Calculated properties

GeC (space group Iba2) | DFT (PBEsol) | density of states within about 0.2 eV of the Fermi level: 0.033 states/eV per atom
Y2ScP (space group R-3m) | r2SCAN meta-GGA | density of states within about 0.2 eV of the Fermi level: 1.381 states/eV per atom | mean Fermi velocity: 2.011 10⁵ m/s | Drude plasma energy (mean over directions): 2.724 eV | Drude plasma energy (in the basal plane): 2.614 eV | Drude plasma energy (along c): 2.931 eV | resistivity times mean free path, ρλ (mean over directions): 15.91 10⁻¹⁶ Ω m²
InAu2Hf (space group P4/mmm) | DFT (PBEsol) | density of states within about 0.2 eV of the Fermi level: 0.647 states/eV per atom | mean Fermi velocity: 5.196 10⁵ m/s | Drude plasma energy (mean over directions): 5.906 eV | Drude plasma energy (in the basal plane): 6.175 eV | Drude plasma energy (along c): 5.326 eV | resistivity times mean free path, ρλ (mean over directions): 9.713 10⁻¹⁶ Ω m²
TaVMoRu (space group F-43m) | vdW-DF2 | density of states within about 0.2 eV of the Fermi level: 0.618 states/eV per atom